First-principles data

Compound & Symmetry & Case & lab value & Theory & Remark & Total magnetic moment per atom [μ_B/atom] \\
\hline
Fe$_3$VSe$_4$ & P-43m & - & - & r2SCAN+SOC & doubtful & 1.12 \\
CoTi$_2$ & I4/mmm & under an applied pressure of 8 GPa & - & r2SCAN+SOC & - & 0.17 \\
Cu$_3$Co$_2$Pt & P-6m2 & - & - & r2SCAN & - & 0.62 \\
hexagonal Mn3Ge & P63/mmc & -1.5% uniaxial strain along [0001] & unstrained Mn3Ge (D0_22, I4/mmm): saturation moment per atom = 0.23 μB (298 K, composition Mn3.4Ge) & LDA (VWN) & - & 1.57 \\